AgAlSc4Se8 (P-42m)
functional: PBEsol
orientationally averaged effective hole mass (harmonic average): 0.981 m_0
polycrystalline shear modulus in the Voigt-Reuss-Hill approximation: 4.16 GPa
modulus of elasticity (Hill average): 11.79 GPa
elastic stiffness constant C11: 31.30 GPa
elastic stiffness constant C12: 20.72 GPa

face-centered cubic Ar, external pressure of 3 GPa
functional: r2SCAN
remark: doubtful
orientationally averaged effective hole mass (harmonic average): 1.861 m_0

CF2Sc2 (R-3m)
functional: r2SCAN+rVV10
remark: doubtful
orientationally averaged effective hole mass (harmonic average): 1.060 m_0

Ag2S3Si (P21/c), under uniaxial strain of +2% in the [010] direction
functional: PBEsol
orientationally averaged effective hole mass (harmonic average): 1.866 m_0
elastic strain energy: 1.068 meV/atom
uniaxial tensile stress (negative in compression): 0.842 GPa

Lu2SSe2 (Immm), -1% uniaxial strain along [001]
functional: AM05
orientationally averaged effective hole mass (harmonic average): 0.329 m_0

C10H18Br2N4Te2Sn (P-1)
functional: rVV10
remark: doubtful
orientationally averaged effective hole mass (harmonic average): 2.462 m_0

O8SrTiV2 (C2/m)
functional: r2SCAN
orientationally averaged effective hole mass (harmonic average): 2.197 m_0
E − E(P-3m1): -11.74 meV/atom

InS (Pnnm), under uniaxial strain of -1.5% in the [100] direction
functional: r2SCAN
orientationally averaged effective hole mass (harmonic average): 0.513 m_0
elastic strain energy: 0.273 meV/atom
uniaxial tensile stress (negative in compression): -0.189 GPa

C6H5NS3 (P21/m), external pressure of 1 GPa
functional: r2SCAN+D3(BJ)
remark: doubtful
orientationally averaged effective hole mass (harmonic average): 3.271 m_0

CaF6Si (R-3)
functional: EV93
remark: doubtful
orientationally averaged effective hole mass (harmonic average): 7.767 m_0

GeSi5 (P-3m1), under uniaxial strain of +2% in the [0001] direction
functional: GFN1-xTB (tight binding)
orientationally averaged effective hole mass (harmonic average): 0.242 m_0
elastic strain energy: 3.740 meV/atom
uniaxial tensile stress (negative in compression): 2.677 GPa

AlGaS2Se (Cmc21), (010) biaxial strain, ε = -1.6%
functional: r2SCAN+D3(BJ)
orientationally averaged effective hole mass (harmonic average): 1.037 m_0
elastic strain energy: 6.114 meV/atom
average in-plane stress (tensile positive): -2.934 GPa

AlPSiS (P3m1)
functional: rev-vdW-DF2
orientationally averaged effective hole mass (harmonic average): 0.470 m_0
polycrystalline shear modulus in the Voigt-Reuss-Hill approximation: 23.04 GPa
modulus of elasticity (Hill average): 57.27 GPa
elastic stiffness constant C11: 137.8 GPa
elastic stiffness constant C12: 30.01 GPa

AsKSr (P4/nmm), constrained to the KSrSb lattice
functional: AM05
orientationally averaged effective hole mass (harmonic average): 1.131 m_0

BeCdMg4S6 (P2/m)
functional: TASK
orientationally averaged effective hole mass (harmonic average): 0.702 m_0

CS2 (Cmce), at 2 GPa
functional: LDA
orientationally averaged effective hole mass (harmonic average): 0.740 m_0